Computed values

compound  symmetry  case  functional  remark  result
Pt4PdAu  P4/mmm  (101) surface, 10.8 Å film  PBEsol  -  surface energy 1.90 J/m²
ZrTa2NbN4  P4mm, tetragonal  -  r²SCAN  -  lattice constant a 3.110 Å; lattice constant c 9.091 Å
ScAg8Zn2  -  (110)-oriented slab, thickness t ≈ 8 Å (ordered-cell indices)  r²SCAN  -  work function 4.32 eV
Nb3S4  P63/m, hexagonal  lanthanum substituting for niobium (LaNb), 8.33% La substitution  r²SCAN  -  density of states within about 0.4 eV of the Fermi level 0.345 states/eV per atom
Cd4ZnS4Te  R3m, rhombohedral  copper substituting for cadmium (CuCd) (site 4 of 4), site fraction 1/16  r2SCAN+D4  doubtful: the moment doesn't fit the electron count, so bands are partly filled on this k-mesh  net spin moment of the cell 0.556 μB; largest spin moment on one atom 0.185 μB
SnGeSe4(101) slab  P-42c, tetragonal  5.0 Å thin film  HSE06  -  calculated band gap 2.54 eV
Pd6Ag2B  Fm-3m, cubic  -  r2SCAN+SOC  doubtful: it includes the strain energy of another functional's geometry  formation energy -0.19 eV per atom
scheelite-type LaAsO4  -  germanium substituting for arsenic (GeAs), site fraction 1/4  r²SCAN  -  lattice constant a 5.204 Å; lattice constant c 11.89 Å; mean distance from the doped site to its 4 nearest neighbours 1.763 Å; change in volume per atom 0.642 %
TiMnIrSn  F-43m, cubic  -  DD-r2SCANH  -  calculated widest gap near the Fermi level 0.774 eV; calculated gap between filled and empty levels 0.774 eV
wurtzite-stannite Cu2CdGeS4  -  bismuth substituting for cadmium (BiCd), site fraction 1/4  MACE-MPA-0+D3(BJ) (machine-learned potential)  -  substitution energy 1.31 eV
Zr2Ti2PdAu  I-4m2  -  r2SCAN+SOC  -  density of states within about 0.4 eV of the Fermi level 0.695 states/eV per atom; energy of mixing from Zr4PdAu and Ti4PdAu in the P4/mmm structure 39.86 meV/atom
Ag5F6(010) slab  C2/m, monoclinic  4.9 Å thin film  PBEsol  -  mean distance to the nearest neighbour 2.149 Å; distance between the film's outermost nuclei 3.388 Å; shortest distance between two atoms 2.092 Å